DFT results

According to r2SCAN meta-GGA, Ra2PdO3 (space group Immm) has a formation energy of -2.04 eV/atom.
According to HISS, the Mo2N3(010) surface (space group Cm) (12.8 Å film) has a computed smallest direct gap of 0.548 eV.
According to DFT (PBEsol), the VPd2(100) surface (space group Immm) (12.1 Å film) has a density of states within about 0.2 eV of the Fermi level of 0.954 states/eV per atom.
At the r2SCAN meta-GGA level, ordered PtNi2Al2.5Ga0.5 (space group I4mm) (far pair) shows a shortest distance between the two Ga atoms of 4.952 Å.